Relaxed structures from a DFT study of the gas-phase protolysis Sc(MeCp)3 + HI → Sc(MeCp)2I + MeCpH; MeCpH: 1-methylcyclopentadiene

They can include metastable forms and fragments. Learned potentials proposed many of the starting structures.

A free molecule (12 C, 14 H, 1 I and 1 Sc atoms, singlet), relaxed in ωB97X-D3(BJ):
28
pbc="F F F"
Sc -0.101 0.113 -0.205
C 2.542 2.032 -1.384
H 1.872 2.487 -2.129
H 3.342 2.755 -1.154
H 3.015 1.149 -1.841
C 1.787 1.668 -0.136
C 0.667 2.356 0.396
H 0.18 3.215 -0.062
C 0.266 1.707 1.594
H -0.571 1.998 2.231
C 1.147 0.623 1.818
H 1.105 -0.074 2.654
C 2.074 0.587 0.744
H 2.881 -0.136 0.617
C -3.344 -1.118 -0.092
H -3.591 -0.479 0.771
H -3.575 -0.559 -1.01
H -4.004 -2 -0.05
C -1.901 -1.539 -0.068
C -1.079 -1.686 1.085
H -1.39 -1.496 2.114
C 0.202 -2.134 0.67
H 1.052 -2.339 1.319
C 0.187 -2.242 -0.741
H 1.023 -2.548 -1.372
C -1.111 -1.883 -1.193
H -1.441 -1.845 -2.23
I -1.232 1.389 -2.344

The products' complex (18 C, 22 H, 1 I and 1 Sc atoms, singlet), relaxed in ωB97X-D3(BJ):
42
pbc="F F F"
Sc 0.682 -0.037 -0.097
C -4.94 0.576 -0.552
H -5.522 1.261 -1.191
H -4.87 -0.383 -1.092
H -5.501 0.408 0.378
C -3.578 1.132 -0.274
C -3.012 1.393 0.928
H -3.481 1.241 1.903
C -1.651 1.91 0.723
H -0.991 2.237 1.53
C -1.381 1.96 -0.607
H -0.496 2.376 -1.091
C -2.588 1.469 -1.36
H -2.347 0.601 -1.998
C 4.028 -0.146 -1.204
H 5.04 0.284 -1.121
H 3.693 -0.041 -2.245
H 4.102 -1.219 -0.973
C 3.087 0.553 -0.262
C 2.358 1.743 -0.531
H 2.342 2.267 -1.485
C 1.655 2.112 0.64
H 1.022 2.992 0.75
C 1.92 1.141 1.637
H 1.525 1.133 2.653
C 2.812 0.188 1.077
H 3.228 -0.679 1.589
C 2.017 -3.24 0.134
H 2.302 -3.125 -0.923
H 2.875 -2.943 0.757
H 1.832 -4.312 0.314
C 0.794 -2.425 0.456
C 0.515 -1.739 1.668
H 1.179 -1.681 2.53
C -0.751 -1.122 1.556
H -1.238 -0.513 2.318
C -1.281 -1.448 0.279
H -2.24 -1.119 -0.117
C -0.337 -2.258 -0.387
H -0.435 -2.655 -1.396
I 0.613 -0.14 -2.87
H -2.979 2.248 -2.041
